DFT results

At the r²SCAN level, SrPd2In4 [Pnma] shows a Vzz at the Sr nucleus of 3.63 ×10²¹ V/m², a strontium electric field gradient (EFG) asymmetry parameter of 0.75, a Sr quadrupolar coupling magnitude of 26.8 MHz and a frequency of the uppermost Sr NQR line of 4.25 MHz.
According to r²SCAN, intermetallic Ac4RhIr2 [C2/m, No. 12] has a Vzz at the Rh nucleus of -9.11 ×10²¹ V/m² and a rhodium electric field gradient (EFG) asymmetry parameter of 0.19.
At the r²SCAN level, zirconium palladium silicide (ZrPd2Si2) [Cmc21, No. 36] shows a Vzz at the Zr nucleus of 1.66 ×10²¹ V/m², a zirconium electric field gradient (EFG) asymmetry parameter of 0.81, a Zr quadrupolar coupling magnitude of 7.05 MHz and a frequency of the uppermost Zr NQR line of 1.92 MHz.
At the r²SCAN level, Hf2FeNiBi2 [I-42d] shows a Vzz at the Ni nucleus of -0.35 ×10²¹ V/m², a nickel electric field gradient (EFG) asymmetry parameter of 0.00, a Ni quadrupolar coupling magnitude of 1.37 MHz, a frequency of the uppermost Ni NQR line of 0.686 MHz, a Vzz at the Bi nucleus of -11.2 ×10²¹ V/m² and a bismuth electric field gradient (EFG) asymmetry parameter of 0.86.
At the r²SCAN level, intermetallic La8IrAl2 [C2/m, No. 12] shows a Vzz at the Al nucleus of -1.38 ×10²¹ V/m², an aluminum electric field gradient (EFG) asymmetry parameter of 0.51, an Al quadrupolar coupling magnitude of 4.88 MHz and a frequency of the uppermost Al NQR line of 1.40 MHz.
According to r2SCAN+rVV10, cesium zinc chromium telluride (CsZnCrTe3) [P21/m, No. 11] has a Vzz at the Cs nucleus of -5.25 ×10²¹ V/m², a cesium electric field gradient (EFG) asymmetry parameter of 0.80, a Cs quadrupolar coupling magnitude of 0.436 MHz, a frequency of the uppermost Cs NQR line of 0.087 MHz, a Vzz at the Zn nucleus of -2.45 ×10²¹ V/m² and a zinc electric field gradient (EFG) asymmetry parameter of 0.07.
At the r²SCAN level, intermetallic ZrTi3V8 [Cm, No. 8] shows a Vzz at the Zr nucleus of 4.06 ×10²¹ V/m², a zirconium electric field gradient (EFG) asymmetry parameter of 0.36, a Zr quadrupolar coupling magnitude of 17.3 MHz and a frequency of the uppermost Zr NQR line of 5.06 MHz.
According to r2SCAN+rVV10, Na2HgSiS4 [I-4] has a Vzz at the Si nucleus of 1.30 ×10²¹ V/m², a silicon electric field gradient (EFG) asymmetry parameter of 0.00, a Vzz at the S nucleus of 10.5 ×10²¹ V/m², a sulfur electric field gradient (EFG) asymmetry parameter of 0.84, a S quadrupolar coupling magnitude of 17.6 MHz and a frequency of the uppermost S NQR line of 9.77 MHz.
At the r²SCAN level, intermetallic Cu6InAl [Pmm2, No. 25] shows a Vzz at the In nucleus of -0.79 ×10²¹ V/m², an indium electric field gradient (EFG) asymmetry parameter of 0.65, an In quadrupolar coupling magnitude of 14.8 MHz, a frequency of the uppermost In NQR line of 2.38 MHz, a Vzz at the Al nucleus of 0.44 ×10²¹ V/m² and an aluminum electric field gradient (EFG) asymmetry parameter of 0.28.
According to r²SCAN, ZrRuPdGa [I-4m2] has a Vzz at the Zr nucleus of -0.22 ×10²¹ V/m², a zirconium electric field gradient (EFG) asymmetry parameter of 0.00, a Zr quadrupolar coupling magnitude of 0.950 MHz, a frequency of the uppermost Zr NQR line of 0.285 MHz, a Vzz at the Ru nucleus of 2.25 ×10²¹ V/m² and a ruthenium electric field gradient (EFG) asymmetry parameter of 0.00.
According to r2SCAN+rVV10, strontium lanthanum gold telluride (SrLaAuTe3) [P21/m, No. 11] has a Vzz at the Sr nucleus of -2.74 ×10²¹ V/m², a strontium electric field gradient (EFG) asymmetry parameter of 0.75, a Sr quadrupolar coupling magnitude of 20.2 MHz, a frequency of the uppermost Sr NQR line of 3.21 MHz, a Vzz at the La nucleus of -2.32 ×10²¹ V/m² and a lanthanum electric field gradient (EFG) asymmetry parameter of 0.35.
At the r2SCAN+rVV10 level, K3PoF [Pm-3m, No. 221] shows a Vzz at the K nucleus of -1.62 ×10²¹ V/m², a potassium electric field gradient (EFG) asymmetry parameter of 0.00, a K quadrupolar coupling magnitude of 2.36 MHz, a frequency of the uppermost K NQR line of 1.18 MHz, a Vzz at the Po nucleus of 0.00 ×10²¹ V/m² and a Vzz at the F nucleus of 0.00 ×10²¹ V/m².
According to r²SCAN, intermetallic Sc5ZrCo4 [P4/mmm, No. 123] has a Vzz at the Zr nucleus of -1.84 ×10²¹ V/m², a zirconium electric field gradient (EFG) asymmetry parameter of 0.00, a Zr quadrupolar coupling magnitude of 7.83 MHz and a frequency of the uppermost Zr NQR line of 2.35 MHz.
According to r²SCAN, intermetallic Ba2PdGaAl6 [R-3m, No. 166] has a Vzz at the Ba nucleus of -9.40 ×10²¹ V/m², a barium electric field gradient (EFG) asymmetry parameter of 0.02, a Ba quadrupolar coupling magnitude of 53.6 MHz, a frequency of the uppermost Ba NQR line of 26.8 MHz, a Vzz at the Pd nucleus of -0.32 ×10²¹ V/m² and a palladium electric field gradient (EFG) asymmetry parameter of 0.19.
At the r²SCAN level, scandium cobalt silicide (Sc2CoSi) [Amm2, No. 38] shows a Vzz at the Co nucleus of 6.20 ×10²¹ V/m², a cobalt electric field gradient (EFG) asymmetry parameter of 0.14, a Co quadrupolar coupling magnitude of 63.0 MHz, a frequency of the uppermost Co NQR line of 13.5 MHz, a Vzz at the Si nucleus of 3.97 ×10²¹ V/m² and a silicon electric field gradient (EFG) asymmetry parameter of 0.25.
According to r²SCAN, intermetallic Rh5ZnGa4 [P4/mmm, No. 123] has a Vzz at the Zn nucleus of 0.72 ×10²¹ V/m², a zinc electric field gradient (EFG) asymmetry parameter of 0.00, a Zn quadrupolar coupling magnitude of 2.12 MHz and a frequency of the uppermost Zn NQR line of 0.635 MHz.
At the r²SCAN level, Zn2InTeO6 [C2/c, No. 15] shows a Vzz at the Zn nucleus of -2.82 ×10²¹ V/m², a zinc electric field gradient (EFG) asymmetry parameter of 0.51, a Zn quadrupolar coupling magnitude of 8.31 MHz, a frequency of the uppermost Zn NQR line of 2.38 MHz, a Vzz at the In nucleus of 7.88 ×10²¹ V/m² and an indium electric field gradient (EFG) asymmetry parameter of 0.04.
At the r²SCAN level, intermetallic Y3PtIn3Sn2 [P-62m, No. 189] shows a Vzz at the Sn nucleus of -17.6 ×10²¹ V/m² and a tin electric field gradient (EFG) asymmetry parameter of 0.00.
According to r²SCAN, Cu2CdSiTe2S2 [C2, No. 5] has a Vzz at the Si nucleus of -0.27 ×10²¹ V/m², a silicon electric field gradient (EFG) asymmetry parameter of 0.76, a Vzz at the Te nucleus of 38.9 ×10²¹ V/m², a tellurium electric field gradient (EFG) asymmetry parameter of 0.25, a Vzz at the S nucleus of 9.39 ×10²¹ V/m² and a sulfur electric field gradient (EFG) asymmetry parameter of 0.35.
According to r²SCAN, In3Si23 [Pm-3n] has a Vzz at the In nucleus of -1.24 ×10²¹ V/m², an indium electric field gradient (EFG) asymmetry parameter of 0.00, an In quadrupolar coupling magnitude of 23.2 MHz and a frequency of the uppermost In NQR line of 3.86 MHz.
At the r2SCAN+rVV10 level, barium strontium chloride (BaSrCl4) [R-3m, No. 166] shows a Vzz at the Ba nucleus of -0.32 ×10²¹ V/m², a barium electric field gradient (EFG) asymmetry parameter of 0.00, a Ba quadrupolar coupling magnitude of 1.84 MHz, a frequency of the uppermost Ba NQR line of 0.918 MHz, a Vzz at the Sr nucleus of -0.42 ×10²¹ V/m² and a strontium electric field gradient (EFG) asymmetry parameter of 0.00.
According to r²SCAN, strontium zirconium nitride (SrZr5N7) [Cmcm, No. 63] has a Vzz at the Sr nucleus of 4.88 ×10²¹ V/m², a strontium electric field gradient (EFG) asymmetry parameter of 0.89, a Sr quadrupolar coupling magnitude of 36.0 MHz and a frequency of the uppermost Sr NQR line of 5.60 MHz.
At the r²SCAN level, intermetallic TaZn3 [Pm-3m, No. 221] shows a Vzz at the Ta nucleus of 0.00 ×10²¹ V/m², a Vzz at the Zn nucleus of 6.91 ×10²¹ V/m², a zinc electric field gradient (EFG) asymmetry parameter of 0.00, a Zn quadrupolar coupling magnitude of 20.4 MHz and a frequency of the uppermost Zn NQR line of 6.12 MHz.
At the r²SCAN level, BaSr2(BO3)2 [C2/m, No. 12] shows a Vzz at the Ba nucleus of -26.3 ×10²¹ V/m², a barium electric field gradient (EFG) asymmetry parameter of 0.46, a Ba quadrupolar coupling magnitude of 150 MHz, a frequency of the uppermost Ba NQR line of 77.6 MHz, a Vzz at the Sr nucleus of 6.28 ×10²¹ V/m² and a strontium electric field gradient (EFG) asymmetry parameter of 0.02.